transition-state theory on r²SCAN+rVV10 (no better than guessing on published processes) run on clean (110) surface of molybdenum in comparison with amorphous SiO2 bearing 4.1 OH per square nanometer, initial uptake of Mo(C6H6)2 with no inhibitor, precursor at 10 Pa (remark: this method missed its lab check on sticking probabilities; first steps on ideal surfaces, not a film's selectivity; one patch of a glass that a learned potential made; the limits are for a further step that takes 1 s or no time; the slab has a lower form; this approach missed its lab check on selectivity; uptake on Mo(110) may be too high; uptake on SiO2 may be too low) finished: minimum log10 ratio of the uptake rate on Mo(110) to that on SiO2 at 150 °C = 4.4, minimum log10 ratio of the uptake rate on Mo(110) to that on SiO2 at 250 °C = 4.4, minimum log10 ratio of the uptake rate on Mo(110) to that on SiO2 at 350 °C = 4.4, maximum log10 ratio of uptake rates, Mo(110) over SiO2, at 150 °C (upper bound) = 7.3, maximum log10 ratio of uptake rates, Mo(110) over SiO2, at 250 °C (upper bound) = 9.4, maximum log10 ratio of uptake rates, Mo(110) over SiO2, at 350 °C (upper bound) = 10.7